Task: estimate the HSE06 hybrid DFT result for La₂Hf₃O₉ (lanthanum hafnium oxide) (I23, no. 197) (remark: doubtful: it includes the strain energy of another functional's geometry).
Answer: ΔH_f -3.58 eV per atom

Q: What does HSE06 hybrid DFT give for Pd₆Ag₂B (palladium silver boride) (Fm-3m, no. 225) (remark: doubtful: it includes the strain energy of another functional's geometry)?
A: The ΔH_f is -0.29 eV per atom.

Task: estimate the HSE06 hybrid DFT result for Sr₄SiGeO₈ (F222, no. 22).
Answer: ΔH_f -2.87 eV per atom

Task: estimate the TPSS result for Ca2Pd3Pt3Al4 (Cmmm) (remark: doubtful: it includes the strain energy of another functional's geometry).
Answer: ΔH_f -0.90 eV per atom

Task: estimate the GGA-PBEsol result for Ta₂W₃Mo₄ intermetallic (P-3m1, no. 164).
Answer: ΔH_f -0.13 eV per atom

Task: estimate the HSE06 hybrid DFT result for Zr2Rh2Au (P4/mbm) (remark: doubtful: it includes the strain energy of another functional's geometry).
Answer: ΔH_f -0.87 eV per atom

Task: estimate the r²SCAN+rVV10 result for Ir₂CoGe₄ (iridium cobalt germanide) (C2/m, no. 12) (remark: doubtful: it includes the strain energy of another functional's geometry).
Answer: ΔH_f -0.20 eV per atom

Q: What does HSE06+D3(BJ) give for TaSnS₄ (tantalum tin sulfide) (C2/m, no. 12) (remark: doubtful: it includes the strain energy of another functional's geometry)?
A: The ΔH_f is -0.82 eV per atom.

Task: estimate the PET-OMat-S (machine-learned potential) result for a sheet of Hf3S4SeTe (Cm) (1 layer) (remark: doubtful: it includes the strain energy of another functional's geometry).
Answer: ΔH_f -1.42 eV per atom

Q: What does r2SCAN meta-GGA give for SrPdSb (strontium palladium antimonide) (P-6m2, no. 187)?
A: The ΔH_f is -1.02 eV per atom.

Task: estimate the r2SCAN meta-GGA result for CoCu intermetallic (R-3m, no. 166).
Answer: ΔH_f 0.06 eV per atom

Task: estimate the PET-OMat-S (machine-learned potential) result for Fe3B4 (Immm).
Answer: ΔH_f -0.26 eV per atom